Computed values

1. Cu8HgMgP4 (C2/m): DFT (r2SCAN) (remark: doubtful: it includes the strain energy of another functional's geometry) energy of mixing from MgCu4P2 and HgCu4P2 in the R-3m structure 51.44 meV/atom